Crystal, Space group, Case, Theory, Remark, Result
4H-SiC, P63mc, "Li on C's site, 4H polytype, quasi-cubic (k) C site, charge -1, Li relaxed off the site, like an interstitial beside a vacancy, no free-carrier scattering, 1e20 defects/cm³, 300 K, relaxation-time approximation", r2SCAN + T-matrix and Boltzmann transport, this method missed its lab check on dopants that give free carriers; the defect's scattering is probably a little low, ν at 50% cumulative κL 2.6 THz; phonon mean-free-path threshold below which 50% of heat conduction occurs 1600 nm
zinc blende AlP, F-43m, "arsenic replacing phosphorus, defect charge q = 0, n_def = 1 × 10^20 cm^-3, T = 300 K, RTA solution", HSE06 (partly with r2SCAN force constants) + T-matrix and Boltzmann transport, the same calculation in r2SCAN missed its lab check, ν at 50% cumulative κL 2.6 THz; phonon mean-free-path threshold below which 50% of heat conduction occurs 140 nm
ZnO, -, "sodium replacing zinc, q = -1, defect density 1×10²⁰ cm⁻³, RTA at 300 K, without phonon-carrier scattering", HSE06 (partly with r2SCAN force constants) + T-matrix and Boltzmann transport, the same calculation in r2SCAN missed its lab check on dopants that give free carriers; the defect's scattering is probably a little low, ν at 50% cumulative κL 2.0 THz; phonon mean-free-path threshold below which 50% of heat conduction occurs 160 nm
c-BN, -, "phosphorus replacing boron, defect charge q = 0, n_def = 1 × 10^20 cm^-3, T = 300 K, RTA solution", HSE06 (partly with r2SCAN force constants) + T-matrix and Boltzmann transport, "the same calculation in r2SCAN missed its lab check; from a small supercell, whose images affect the defect strongly", ν at 50% cumulative κL 5.9 THz; phonon mean-free-path threshold below which 50% of heat conduction occurs 590 nm
InP, -, "silver replacing indium, q = -2, defect density 1×10²⁰ cm⁻³, RTA at 300 K, without phonon-carrier scattering", HSE06 (partly with r2SCAN force constants) + T-matrix and Boltzmann transport, the same calculation in r2SCAN missed its lab check on dopants that give free carriers; the defect's scattering is probably a little low; the change in the bonds probably reaches beyond the atoms calculated, ν at 50% cumulative κL 1.2 THz; phonon mean-free-path threshold below which 50% of heat conduction occurs 500 nm
β-Ga2O3, -, "magnesium replacing gallium, octahedral Ga site, -1 charge state, phonon-carrier scattering neglected, defect concentration 1×10²⁰ cm⁻³, 300 K, RTA", r2SCAN + T-matrix and Boltzmann transport, this method missed its lab check on dopants that give free carriers; the defect's scattering is probably a little low, ν at 50% cumulative κL 2.2 THz; phonon mean-free-path threshold below which 50% of heat conduction occurs 83 nm
AlSb, -, "silicon replacing aluminum, q = +1, defect density 1×10²⁰ cm⁻³, RTA at 300 K, without phonon-carrier scattering", HSE06 (partly with r2SCAN force constants) + T-matrix and Boltzmann transport, the same calculation in r2SCAN missed its lab check on dopants that give free carriers; the defect's scattering is probably a little low, ν at 50% cumulative κL 1.6 THz; phonon mean-free-path threshold below which 50% of heat conduction occurs 330 nm
GaN, -, "interstitial oxygen, q = -2, defect density 1×10²⁰ cm⁻³, RTA at 300 K, without phonon-carrier scattering", HSE06 (partly with r2SCAN force constants) + T-matrix and Boltzmann transport, the same calculation in r2SCAN missed its lab check on dopants that give free carriers; the defect's scattering is probably a little low, ν at 50% cumulative κL 1.9 THz; phonon mean-free-path threshold below which 50% of heat conduction occurs 890 nm
MgO, -, "niobium replacing magnesium, RTA at 300 K, 1×10^20 uncharged defects per cm³, each with 3 unpaired electrons", HSE06 (partly with r2SCAN force constants) + T-matrix and Boltzmann transport, the same calculation in r2SCAN missed its lab check; leaves out scattering by the defect's spin or reorientation, ν at 50% cumulative κL 5.9 THz; phonon mean-free-path threshold below which 50% of heat conduction occurs 26 nm
Si, -, "RTA, 300 K", r2SCAN + Boltzmann transport (3- and 4-phonon and isotope scattering), -, ν at 10% cumulative κL 0.83 THz; ν at 50% cumulative κL 2.9 THz; ν at 90% cumulative κL 6.7 THz
GaInZnO4, R3m, "beryllium replacing gallium, ordered model, q = -1, n_def = 1×10²⁰ cm⁻³, T = 300 K, BTE-RTA without phonon-carrier scattering", r2SCAN + T-matrix and Boltzmann transport, "this method missed its lab check on dopants that give free carriers; the defect's scattering is probably a little low; the real, disordered material conducts heat much less well", ν at 50% cumulative κL 1.5 THz; phonon mean-free-path threshold below which 50% of heat conduction occurs 250 nm
alpha-Al2O3, R-3c, "Ni on Al's site, charge +1, no free-carrier scattering, 1e20 defects/cm³, 300 K, relaxation-time approximation", HSE06 (partly with r2SCAN force constants) + T-matrix and Boltzmann transport, the same calculation in r2SCAN missed its lab check on dopants that give free carriers; the defect's scattering is probably a little low, ν at 50% cumulative κL 4.6 THz; phonon mean-free-path threshold below which 50% of heat conduction occurs 56 nm